Formula & Space group & Case & Theory & Average DOS within approximately ±0.4 eV of the Fermi level [states/eV per atom] \\
\hline
Nb2MoReSe8 & Pmm2 & In substituting for Mo, 1 in 4 & LDA & 0.486 \\